Calculated properties

A neutral Cu interstitial in PtNi3O6 (R3) (40-atom cell) was studied in r2SCAN (remark: doubtful), where its total spin magnetic moment of the cell equals 1 μB and its max. atomic spin moment ms equals 1.643 μB.
Hf incorporated on the Sr sublattice (HfSr) in scheelite-type SrMoO4 (1 out of 4) was studied in AM05 (remark: doubtful: the moment doesn't fit the electron count, so bands are partly filled on this k-mesh), where its total spin magnetic moment of the cell equals 0.919 μB and its max. atomic spin moment ms equals 0.480 μB.
Within SCAN+rVV10, Br substituting for P in zinc-blende BP (F-43m) (1 in 27) (remark: doubtful: the moment doesn't fit the electron count, so bands are partly filled on this k-mesh) is found to have a total spin magnetic moment of the cell of 0.666 μB and a max. atomic spin moment ms of 0.044 μB.
Lu incorporated on the Ba sublattice (LuBa) in B8 BaO (1 out of 18) was studied in AM05 (remark: doubtful), where its total spin magnetic moment of the cell equals 0.002 μB and its max. atomic spin moment ms equals 0.000 μB.